Computed values

With HSE06, as a correction to r2SCAN+rVV10, we obtain for the (110) surface of tetragonal SnGa$_{4}$Sb$_{2}$Te [#111] an ionisation energy by HSE06 of 4.64 eV and an electron affinity by HSE06 at the most stable face of 4.24 eV. With HSE06, as a correction to r2SCAN+rVV10, we obtain for the (100) surface of tetragonal In$_{2}$CuPSe$_{2}$ [#119] an ionisation energy by HSE06 of 5.34 eV and an electron affinity by HSE06 of 4.38 eV. With HSE06, as a correction to r2SCAN, we obtain for the (001) surface of orthorhombic Y$_{2}$CaO$_{4}$ [#62] (against: GaN) an ionisation energy by HSE06 of 6.78 eV and an electron affinity by HSE06 of 1.47 eV. Calculations on the (11-20) surface of Ca3MoO6 [R-3] with HSE06, as a correction to r2SCAN+rVV10 (remark: from the mean of two faces 0.7 eV apart; about 0.6 eV less on a face of like energy) yield an ionisation energy by HSE06 of 6.18 eV and an electron affinity by HSE06 of 2.14 eV. Calculations on the (010) surface of orthorhombic ZrSrO$_{3}$ [#62] with HSE06, as a correction to r2SCAN (remark: from the mean of two faces 1.6 eV apart; about 1.6 eV more on a face of like energy) yield an ionisation energy by HSE06 of 5.85 eV and an electron affinity by HSE06 of 0.54 eV. With HSE06, as a correction to r2SCAN+rVV10, we obtain for the (001) surface of tetragonal Al$_{3}$CuP$_{2}$Se$_{2}$ [#115] an ionisation energy by HSE06 of 5.41 eV and an electron affinity by HSE06 at the most stable face of 3.52 eV. With HSE06, as a correction to r2SCAN+rVV10, we obtain for the (110) surface of cubic ZnCd$_{3}$Te$_{4}$ [#215] an ionisation energy by HSE06 of 5.70 eV and an electron affinity by HSE06 at the most stable face of 3.87 eV. Calculations on the (11-1) surface of LuWO4 [P2/c] with HSE06, as a correction to r2SCAN+rVV10 yield an ionisation energy by HSE06 of 4.90 eV and an electron affinity by HSE06 at the most stable face of 3.33 eV. With HSE06, as a correction to r2SCAN+rVV10, we obtain for the (11-20) surface of Ca3ZnMnO6 [R-3c] an ionisation energy by HSE06 of 4.91 eV and an electron affinity by HSE06 at the most stable face of 0.60 eV. With HSE06, as a correction to r2SCAN+rVV10, we obtain for the (20$\bar{1}$) surface of monoclinic Bi$_{2}$AsS$_{2}$ [#12] an ionisation energy by HSE06 of 4.27 eV and an electron affinity by HSE06 at the most stable face of 3.64 eV. With HSE06, as a correction to r2SCAN+rVV10, we obtain for the (010) surface of monoclinic As$_{2}$S$_{3}$ [#14] an ionisation energy by HSE06 of 6.13 eV and an electron affinity by HSE06 at the most stable face of 3.62 eV. Calculations on the (010) surface of orthorhombic LiNaTe [#62] with HSE06, as a correction to r2SCAN+rVV10 yield an ionisation energy by HSE06 of 4.98 eV and an electron affinity by HSE06 of 1.52 eV. Calculations on the (0001) surface of skippenite (Bi$_{2}$TeSe$_{2}$) [#166] with HSE06, as a correction to r2SCAN+rVV10 yield an ionisation energy by HSE06 of 5.63 eV and an electron affinity by HSE06 at the most stable face of 4.59 eV. With HSE06, as a correction to r2SCAN+rVV10, we obtain for the (110) surface of CuCd2GaTe4 [I-42m] an ionisation energy by HSE06 of 5.42 eV and an electron affinity by HSE06 of 4.09 eV. Calculations on the (10$\bar{1}$) surface of monoclinic Bi$_{2}$O$_{6}$S [#15] with HSE06, as a correction to r2SCAN+rVV10 (remark: about 0.9 eV more on a face of like energy) yield an ionisation energy by HSE06 of 6.49 eV and an electron affinity by HSE06 of 2.45 eV. With HSE06, as a correction to r2SCAN+rVV10, we obtain for the (010) surface of bismite (Bi$_{2}$O$_{3}$) an ionisation energy by HSE06 of 5.52 eV and an electron affinity by HSE06 of 2.20 eV.